Calculated properties

Within r2SCAN with semicore states, an O atom (bonded to 2 In, 1 Ga and 1 Zn at 1.80 to 2.47 Å) in amorphous InGaZnO4 generated with a cooling rate of 3 K/ps (defect-free, quenched sample 3) (remark: such values missed their lab check; a learned potential made the glass) is found to have an oxygen-17 quadrupolar coupling C_Q of 2.14 MHz.